{"formula": "Ba-substituted polar orthorhombic HfO2 with Ba on 3.12% of cation sites and 1.56% of the O sites vacant to compensate it", "case": "(111) film, in-plane biaxial strain +1%, a single quasi-random Hf31BaO63 configuration", "xc": "r²SCAN+rVV10", "mean Ba charge state from Bader partitioning, positive for electron loss [e]": 1.53, "mean Hf charge state from Bader partitioning, positive for electron loss [e]": 2.73, "mean O charge state from Bader partitioning, positive for electron loss [e]": -1.37}